Computed values

Task: estimate the PBEsol result for Nb₂Pb [I4/mmm].
Answer: elastic Debye temperature θD 326.2 K

Task: estimate the HSE06 result for YRhC₂ [Amm2].
Answer: elastic Debye temperature θD 478.9 K

Task: estimate the PBEsol result for Li₅CuO₄ [C2/m].
Answer: elastic Debye temperature θD 624.7 K

Q: What does HSE06 give for CsAgH₃ [I4/mmm]?
A: The elastic Debye temperature θD is 158.9 K.

Task: estimate the PBEsol result for Hg₂MgSe₂Te [Immm].
Answer: elastic Debye temperature θD 179.0 K

Q: What does PBEsol give for Cs2AuH5 [I4mm]?
A: The elastic Debye temperature θD is 127.8 K.

Q: What does PBEsol give for Cs2HfCl4Br2 [C2/m]?
A: The elastic Debye temperature θD is 114.6 K.

Task: estimate the rev-vdW-DF2 result for BaSe₃ [Cmcm].
Answer: elastic Debye temperature θD 137.4 K